DFT results

| Compound | Case | Method | Remark | Adiabatic electron affinity (the anion is in loosely held pieces) [eV] |
|---|---|---|---|---|
| gaseous BCl3(NH3) | name: amminetrichloroboron | PBE0-D3(BJ)//ωB97X-D3(BJ) | not checked against measurements; the ion is at best metastable; a dipole-bound anion wouldn't show in this basis | -0.18 |